We ran r2SCAN with spin–orbit coupling on holes in spinel ZnIn₂S₄ and found that its absolute Seebeck coefficient S(T = 900 K) at doping level N = 1e+18 cm⁻³ is 843 μV K⁻¹, its absolute Seebeck coefficient S(T = 900 K) at doping level N = 1e+19 cm⁻³ is 645 μV K⁻¹, its absolute Seebeck coefficient S(T = 900 K) at doping level N = 1e+20 cm⁻³ is 447 μV K⁻¹ and its absolute Seebeck coefficient S(T = 900 K) at doping level N = 1e+21 cm⁻³ is 248 μV K⁻¹.
We ran r2SCAN+U on NiFe₂(PO₄)₃ (No. 167) and found that its Ni phonon band center is 178 cm⁻¹, its Fe phonon band center is 248 cm⁻¹, its P phonon band center is 592 cm⁻¹ and its O phonon band center is 487 cm⁻¹.
We ran r2SCAN+U on In2MoSbO8 (Cmmm) and found that its maximum phonon frequency is 813 cm⁻¹, its highest LO phonon frequency at Γ is 805 cm⁻¹, its average phonon frequency ⟨ω⟩ is 372 cm⁻¹, its Θ_D from the first moment of the phonon DOS is 714 K, its maximum phonon gap width Δω_max is 0 cm⁻¹ and its zero-point energy (ZPE) is 69.2 meV per atom.
When holes in LaMg₃Bi₃ (No. 148) is calculated with r2SCAN with spin–orbit coupling (remark: The undoped crystal's own electrons and holes change the coefficient by 10 μV/K or more up to 10¹⁸ per cm³ at 600 K and up to 10¹⁹ at 900 K, and the second set's often at heavier doping and lower temperature too. Those values hang on the gap, and on giving electrons and holes the same relaxation time. r2SCAN usually makes a gap too narrow. HSE06 gives these bands a gap of 0.48 eV), the absolute Seebeck coefficient S(T = 900 K) at doping level N = 1e+18 cm⁻³ is 116 μV K⁻¹, the absolute Seebeck coefficient S(T = 900 K) at doping level N = 1e+19 cm⁻³ is 246 μV K⁻¹, the absolute Seebeck coefficient S(T = 900 K) at doping level N = 1e+20 cm⁻³ is 190 μV K⁻¹ and the absolute Seebeck coefficient S(T = 900 K) at doping level N = 1e+21 cm⁻³ is 60 μV K⁻¹.